Formula  Functional  Energy difference ΔE with respect to the starting configuration [eV]
Si: silicon with 3 N and 1 Si added, in charge state +1, structure 75ab04  Ours   (PBEsol)  -0.99